First-principles data

Calculations on SnHfS4 (P-3m1) with r²SCAN+D3(BJ) yield a lattice constant a of 3.639 Å, a lattice constant c of 11.81 Å, a density of 5.218 g/cm³, a mean distance to the nearest neighbour of 2.551 Å, a shortest distance from Sn to its first shell of neighbours of 2.563 Å and a longest distance from Sn to its first shell of neighbours of 2.563 Å. With r2SCAN, we obtain for Pt6CuSb (Fm-3m) a lattice constant a of 7.915 Å, a density of 18.16 g/cm³ and a mean distance to the nearest neighbour of 2.798 Å. With r2SCAN, we obtain for CdMgSSe (Pmc21) a lattice constant a of 4.200 Å, a lattice constant b of 7.227 Å, a lattice constant c of 6.776 Å, a density of 4.001 g/cm³ and a mean distance to the nearest neighbour of 2.505 Å. With r2SCAN, we obtain for GaAlP2 (P-4m2) (+0.5% biaxial strain in the (001) plane) a lattice constant a of 3.883 Å, a lattice constant c of 5.433 Å, a density of 3.216 g/cm³, a mean distance to the nearest neighbour of 2.369 Å, a shortest distance from Ga to its first shell of neighbours of 2.371 Å and a longest distance from Ga to its first shell of neighbours of 2.371 Å. With HSE06+D3, we obtain for HP1-SiS2 (under uniaxial strain of +0.8% in the [010] direction) a lattice constant a of 6.351 Å, a lattice constant b of 7.958 Å, a lattice constant c of 5.845 Å, a density of 2.131 g/cm³, a mean distance to the nearest neighbour of 2.123 Å and a shortest distance from Si to its first shell of neighbours of 2.121 Å. In experiments on unstrained SiS2 (orthorhombic, Ibam), the density is 2.04 g/cm³. With r2SCAN, we obtain for ZnSe a lattice constant a of 5.665 Å, a density of 5.273 g/cm³, a mean distance to the nearest neighbour of 2.453 Å and a shortest distance from Zn to another atom of 2.453 Å. As measured, ZnSe (F-43m) has a = 5.667 Å (cubic) and a density of 5.26 g/cm³ (300 K). With r2SCAN, we obtain for Mo6NbTi (P4/mmm) a lattice constant a of 4.477 Å, a lattice constant c of 6.320 Å, a density of 9.391 g/cm³ and a mean distance to the nearest neighbour of 2.739 Å. With r2SCAN, we obtain for LaScTa2O8 (C2) (-3% biaxial strain in the (100) plane) a lattice constant a of 6.968 Å, a lattice constant b of 10.68 Å, a lattice constant c of 4.885 Å, a density of 7.791 g/cm³, a mean distance to the nearest neighbour of 1.956 Å and a shortest distance from Sc to its first shell of neighbours of 2.104 Å. With r2SCAN, we obtain for Hg3K6O (C2/m) (at a pressure of 3 GPa) a lattice constant a of 14.15 Å, a lattice constant b of 7.241 Å, a lattice constant c of 5.758 Å, a density of 4.832 g/cm³, a mean distance to the nearest neighbour of 2.632 Å and a shortest distance from Hg to its first shell of neighbours of 2.798 Å. Calculations on CaSrTe2 (R-3m) with r2SCAN yield a lattice constant a of 4.631 Å, a lattice constant c of 22.70 Å, a density of 4.524 g/cm³ and a mean distance to the nearest neighbour of 3.249 Å. With HSE06+D3, we obtain for ScFBrI (R3m) a lattice constant a of 3.826 Å, a lattice constant c of 22.52 Å, a density of 4.724 g/cm³ and a mean distance to the nearest neighbour of 2.584 Å. Calculations on GaCd2AgTe4 (I-42m) (biaxial ε∥ = -0.5%, (001) plane) with HSE06 yield a lattice constant a of 6.444 Å, a lattice constant c of 12.71 Å, a density of 5.745 g/cm³, a mean distance to the nearest neighbour of 2.710 Å, a shortest distance from Ag to its first shell of neighbours of 2.816 Å and a longest distance from Ag to its first shell of neighbours of 2.816 Å.